DFT results

a free-standing (100) film of 3 cation layers cut from body-centred tetragonal (P42/mnm) ZnO, indexed on a 5.5 × 5.5 × 3.3 Å cell, bare
functional: one-shot HSE06 on r2SCAN+rVV10 orbitals and geometries
remark: not checked against measurements; the k-mesh can miss a band edge
ionisation energy (mean of both faces): 6.84 eV
electron affinity (mean of both faces): 3.94 eV
calculated band gap (counting any surface states): 2.90 eV